First-principles data

crystal, symmetry, case, method, result
PtCu4Ni2, "P-1, No. 2", -, HSE, density of states N(E) averaged over approximately E_F ± 0.4 eV 0.404 states/eV per atom
MgAl2Se4, "P-42m, No. 111", "Ga replacing Al (Ga_Al), 1/8 substitution", DSH, calculated largest energy gap near the Fermi level 3.564 eV; calculated E_LUMO − E_HOMO 3.564 eV